PBEsol (partly with r2SCAN force constants) + T-matrix and Boltzmann transport predicts that the point defect Be_Zn in indium gallium zinc oxide in #160 (ordered host, 1×10²⁰ defects per cm³ in charge state 0) (remark: the same calculation in r2SCAN missed its lab check; the real, disordered material conducts heat much less well) has a mean defect-induced phonon scattering rate at 0.5 THz of 0.023 ns⁻¹, a mean defect-induced phonon scattering rate at 1 THz of 0.32 ns⁻¹, a mean defect-induced phonon scattering rate at 1.5 THz of 1.9 ns⁻¹ and a mean defect-induced phonon scattering rate at 2 THz of 3.0 ns⁻¹.